Calculations on the recoil ejection of Ge from the surface of bare Ge(100)-p(2×2) surface with asymmetric dimers (kick along the outward normal to the Ge atom, which has 4 Ge-Ge bonds to the surface and lies 1.62 Å below the highest atom, 1.28 nm² cell at 0 K) with HSE06 on r2SCAN geometries (remark: the same calculation in r2SCAN missed its lab check on differences between elements' cohesive energies) yield a vertical dissociation energy for removing a neutral germanium atom at fixed geometry of 6.75 eV.
Calculations on the recoil ejection of Ti from the surface of initially bare TiN(100), then modified (N replaced by O: 8.4 per nm²) (kick along the outward normal to the Ti atom, which has 2 Ti-N and 3 Ti-O bonds to the surface and lies 0.36 Å below the highest atom, 0.71 nm² cell at 0 K) with RPBE on r2SCAN geometries (remark: not checked against measurements; the free atom's calculated spin isn't the real one's) yield a vertical dissociation energy for removing a neutral titanium atom at fixed geometry of 6.50 eV.